First-principles data

## bilayer with CdBr<sub>2</sub> on top of SbI<sub>3</sub>
r²SCAN+rVV10 results
binding energy E<sub>b</sub>: 9.17 meV Å⁻²
interlayer distance: 3.67 Å
interface dipole barrier: -0.0136 eV

## bilayer with LaOCl on top of arsenene
r²SCAN+rVV10 results
binding energy E<sub>b</sub>: 10.6 meV Å⁻²
interlayer distance: 3.48 Å
interface dipole barrier: -0.0988 eV

## bilayer with PtSTe on top of PdS<sub>2</sub>
r²SCAN+rVV10 results
binding energy E<sub>b</sub>: 15.9 meV Å⁻²
interlayer distance: 3.46 Å
interface dipole barrier: -0.0506 eV

## bilayer with PtTe<sub>2</sub> on top of MoSi<sub>2</sub>N<sub>4</sub>
r²SCAN+rVV10 results
binding energy E<sub>b</sub>: 16.6 meV Å⁻²
interlayer distance: 3.55 Å
interface dipole barrier: 0.195 eV

## bilayer with Sb<sub>2</sub>Te<sub>3</sub> on top of HfNBr
r²SCAN+rVV10 results
binding energy E<sub>b</sub>: 13.7 meV Å⁻²
interlayer distance: 3.63 Å
interface dipole barrier: 0.0724 eV

## PtS2 on MoTeS
r²SCAN+rVV10 results
binding energy E<sub>b</sub>: 16.2 meV Å⁻²
interlayer distance: 3.31 Å
interface dipole barrier: -0.0420 eV

## MoTeSe on Mo0.25W0.75Te2
r²SCAN+rVV10 results
binding energy E<sub>b</sub>: 17.5 meV Å⁻²
interlayer distance: 3.67 Å
interface dipole barrier: 0.124 eV

## CH on TiNBr
r²SCAN+rVV10 results
remark: unreliable, as it has next to no gap
binding energy E<sub>b</sub>: 12.3 meV Å⁻²
interlayer distance: 2.76 Å
interface dipole barrier: -0.626 eV

## bilayer with PtTe<sub>2</sub> on top of In2Se3-tet
r²SCAN+rVV10 results
binding energy E<sub>b</sub>: 13.3 meV Å⁻²
interlayer distance: 3.61 Å
interface dipole barrier: -0.0126 eV

## bilayer with In2Se3-oct on top of In2Se3-tet
r²SCAN+rVV10 results
remark: unreliable, as it has next to no gap
binding energy E<sub>b</sub>: 12.1 meV Å⁻²
interlayer distance: 3.48 Å
interface dipole barrier: 0.217 eV

## bilayer with CH on top of HfNBr
r²SCAN+rVV10 results
remark: unreliable, as it has next to no gap
binding energy E<sub>b</sub>: 13.7 meV Å⁻²
interlayer distance: 2.80 Å
interface dipole barrier: 0.172 eV

## InSe on PtO2
r²SCAN+rVV10 results
binding energy E<sub>b</sub>: 13.9 meV Å⁻²
interlayer distance: 3.08 Å
interface dipole barrier: -0.129 eV

## bilayer with CaFI on top of SiH
r²SCAN+rVV10 results
binding energy E<sub>b</sub>: 7.10 meV Å⁻²
interlayer distance: 2.91 Å
interface dipole barrier: -0.0271 eV

## MgI2 on PdSe2
r²SCAN+rVV10 results
binding energy E<sub>b</sub>: 10.8 meV Å⁻²
interlayer distance: 3.53 Å
interface dipole barrier: -0.132 eV

## bilayer with ScOBr on top of GeI<sub>2</sub>
r²SCAN+rVV10 results
binding energy E<sub>b</sub>: 9.22 meV Å⁻²
interlayer distance: 3.62 Å
interface dipole barrier: -0.0170 eV

## bilayer with PtSe<sub>2</sub> on top of MoTeSe
r²SCAN+rVV10 results
binding energy E<sub>b</sub>: 16.2 meV Å⁻²
interlayer distance: 3.45 Å
interface dipole barrier: 0.0155 eV

## bilayer with ScOBr on top of GeSe
r²SCAN+rVV10 results
binding energy E<sub>b</sub>: 12.6 meV Å⁻²
interlayer distance: 3.44 Å
interface dipole barrier: -0.0950 eV

## bilayer with MoS<sub>2</sub> on top of BiTeBr
r²SCAN+rVV10 results
binding energy E<sub>b</sub>: 12.8 meV Å⁻²
interlayer distance: 3.37 Å
interface dipole barrier: 0.0213 eV

## MoSTe on HfS2
r²SCAN+rVV10 results
remark: unreliable, as it has next to no gap
binding energy E<sub>b</sub>: 16.4 meV Å⁻²
interlayer distance: 3.62 Å
interface dipole barrier: -0.512 eV

## Bi2Se3 on InSe
r²SCAN+rVV10 results
binding energy E<sub>b</sub>: 12.6 meV Å⁻²
interlayer distance: 3.40 Å
interface dipole barrier: -0.00917 eV

## bilayer with GaGeTe on top of MoSi<sub>2</sub>N<sub>4</sub>
r²SCAN+rVV10 results
binding energy E<sub>b</sub>: 16.6 meV Å⁻²
interlayer distance: 3.61 Å
interface dipole barrier: 0.0396 eV

## bilayer with MgCl<sub>2</sub> on top of PdS<sub>2</sub>
r²SCAN+rVV10 results
binding energy E<sub>b</sub>: 10.8 meV Å⁻²
interlayer distance: 3.31 Å
interface dipole barrier: -0.0865 eV

## WS2 on ZrS3
r²SCAN+rVV10 results
binding energy E<sub>b</sub>: 17.5 meV Å⁻²
interlayer distance: 3.36 Å
interface dipole barrier: 0.00940 eV

## Bi2Se3 on HfSSe
r²SCAN+rVV10 results
binding energy E<sub>b</sub>: 13.7 meV Å⁻²
interlayer distance: 3.43 Å
interface dipole barrier: -0.0265 eV